First-principles data

Formula  Symmetry  System  Functional  Remark  Result
Nb2TeO7  P21/c, monoclinic  -  r2SCAN meta-GGA  -  electronic dielectric constant 5.48
ScGaAl3  Cmmm, orthorhombic  -  DFT (PBEsol)  -  enthalpy of formation -0.38 eV/atom
Li3NdSb2  P-3m1  -  r2SCAN meta-GGA  4f moments left out  total magnetic moment per atom 0.00 μB/atom
Ac3CuGeO7  P63, hexagonal  -  r2SCAN meta-GGA  -  enthalpy of formation -2.87 eV/atom
ThSiH  Cmcm  -  r2SCAN meta-GGA  -  r2SCAN square-wire resistivity ρ (w = 8 nm, T = 300 K) 18.3 micro-ohm cm
CaIn2Te4  I-42m  -  r2SCAN+rVV10  -  largest principal effective mass of holes 3.76 m0; energy separation to the next band at the valence band maximum 0.54 eV; minimum energy separation to the next conduction band for states near the CBM 1.11 eV; closest approach in energy of the top valence band to the next lower band around the VBM 0.00 eV
CsAsH2  Amm2, orthorhombic  -  r2SCAN+rVV10  -  volumetric mass density 3.81 g/cm³; crystal binding energy relative to isolated atoms 2.47 eV/atom
CsNa2Au3P2  R-3m, rhombohedral  -  optB86b-vdW  -  volumetric mass density 7.05 g/cm³; decomposition energy ΔE_d (compound minus competing phases) 26 meV/atom
6H-barium germanate  -  -  HSE06 hybrid DFT  -  theoretical E_gap 2.53 eV
Ca3SbH(BH4)2  P21, monoclinic  spin polarization neglected  r2SCAN meta-GGA  -  mean atomic volume 13.3 Å^3/atom
SbF4  C2, monoclinic  -  r2SCAN+D4  -  enthalpy of formation -2.47 eV/atom
Li3CuSi  P-6m2, hexagonal  -  r2SCAN+rVV10  -  total magnetic moment per atom 0.07 μB/atom
B3AsSe3S3  Pa-3, cubic  gap: HSE06, wavelength: 589, thickness: 500  r2SCAN meta-GGA  -  theoretical Kane parameter E_p for the transition across the lowest direct bandgap 0.00 eV
La2CoGaO6  R-3, rhombohedral  temperature: 300  Boltzmann equation in PET-OMat, on a structure that the potential relaxed and DFT didn't  -  direction-averaged lattice thermal conductivity at 300 K from the phonon BTE with a machine-learning interatomic potential 2.18 W/(m·K); κ_L along the highest-κ_L direction (BTE, MLIP, 300 K) 2.36 W/(m·K); smallest eigenvalue of κ_lat (ML potential, phonon BTE, T = 300 K) 2.08 W/(m·K); κ_L,max/κ_L,min at 300 K (MLIP, BTE) 1.13; mean phonon thermal conductivity κ_ph at 300 K for isotopically pure material (Boltzmann transport, machine-learned force field) 2.18 W/(m·K); MLIP-predicted mean relative line width of the phonon modes at 300 K from the Peierls-Boltzmann equation 4.4 %
TlInSnTe4  I222  -  HSE06 hybrid DFT  -  theoretical E_gap 1.32 eV
PbHgSeCl2  Cmcm, orthorhombic  -  r2SCAN meta-GGA  -  total magnetic moment per atom 0.00 μB/atom
RbKO  F-43m  -  r2SCAN+rVV10  -  compression modulus 32 GPa
Sr3Au2  R-3, rhombohedral  wavelength: 633, thickness: 10  PBEsol, from the optical spectrum  -  Drude plasma frequency 2.26 eV
LiZrCu4  F-43m, cubic  -  r2SCAN meta-GGA  -  enthalpy of formation -0.10 eV/atom
Zr3Cd2  I4/mmm, tetragonal  -  linear response in PBEsol  -  electron-phonon coupling strength 0.47
MgNi3In2  P6/mmm, hexagonal  -  r2SCAN meta-GGA  -  mean atomic volume 16.7 Å^3/atom
Ba2MgMoN4  P3121, trigonal  -  DFT (PBEsol)  -  enthalpy of formation -0.96 eV/atom
lithium yttrium iodide  C2, monoclinic  -  the Bethe-Salpeter equation (on r2SCAN's bands)  -  S_1 exciton binding energy (BSE) 0.695 eV; first bright exciton energy above S_1 84 meV; total oscillator strength per unit volume of the lowest-energy bright exciton 0.24 per nm³; oscillator strength f of the lowest-energy bright exciton, maximized over light polarization 0.7 per nm³; E(S_1) − E(T_1) 151.0 meV
orthorhombic Sr2Si  Pnma  -  r2SCAN+rVV10  -  largest principal effective mass of holes 2.60 m0; energy separation to the next band at the valence band maximum 0.02 eV; minimum energy separation to the next conduction band for states near the CBM 0.70 eV; closest approach in energy of the top valence band to the next lower band around the VBM 0.00 eV; average effective mass of the heavier carrier 0.70 m0; contrast in directionality between electrons and holes 3.7
potassium selenocyanate  P-1, triclinic  -  r2SCAN+rVV10  -  lowest zone-centre optical mode frequency 46 cm^-1; max. Gamma-point phonon frequency (incl. LO/TO splitting) 2138 cm^-1
LiBa2LaPb2  P-4m2, tetragonal  -  r2SCAN with spin-orbit coupling  -  E_inv (r2SCAN, negative for inverted bands) -0.15 eV
Sr2AsH  R-3m  -  r2SCAN meta-GGA  -  mean atomic volume 27.7 Å^3/atom
LiTl4GaO4  I-4, tetragonal  -  r2SCAN meta-GGA  -  total magnetic moment per atom 0.00 μB/atom
Na2PdH5  P4/mmm  -  DFT (PBEsol)  -  volumetric mass density 2.83 g/cm³; DOS at the Fermi level 0.07 per eV per atom
Ba2InTaO6  Fm-3m  temperature: 600, bands: hse06, doping: 21  Boltzmann transport with scattering in proportion to the density of states (r2SCAN's bands fitted to HSE06's, with spin-orbit coupling)  -  Seebeck coefficient at 600 K and an electron concentration of 10²¹ cm⁻³ with a scattering rate proportional to the density of states -202 uV/K; Seebeck coefficient α with DOS-proportional scattering at a p-type doping level of 10²¹ cm⁻³ and 600 K 206 uV/K
LiMgPS4  I-4, tetragonal  -  TASK  -  theoretical E_gap 3.80 eV
KCuP2Se5  P21/c, monoclinic  -  r2SCAN+rVV10  -  mean atomic volume 25.4 Å^3/atom